DFT results

- near-interfacial V_O defect with one N atom added, a-SiO2 on a-InGaZnO4, model #2, z = 0.5 Å into amorphous InGaZnO4, with z = 0 at interface 1: HISS (remark: one site in one model; shallow levels aren't counted; includes a wider rearrangement of the stack; a charge that is stable in HSE06 wasn't tried in r2SCAN) stable defect charge at EF − EV = 0, with EV that of a-InGaZnO4 3 e, stable charge state at the CBM of amorphous InGaZnO4 -1 e
- O vacancy with added N near the amorphous Al2O3/amorphous InGaZnO4 interface, z = 1.4 Å into amorphous Al2O3, with z = 0 at interface 2: HISS (remark: one site in one model; shallow levels aren't counted; includes a wider rearrangement of the stack; a charge that is stable in HSE06 wasn't tried in r2SCAN) stable defect charge at EF − EV = 0, with EV that of a-InGaZnO4 3 e, stable charge state at the CBM of amorphous InGaZnO4 -1 e